First-principles data

orthorhombic Rh5GeB2 [Immm]
functional: r2SCAN
interband ε2 (0.5 eV): 77
interband ε2 (0.75 eV): 58
interband ε2 (1 eV): 48
interband ε2 (1.25 eV): 38
interband ε2 (1.5 eV): 37
interband ε2 (2 eV): 27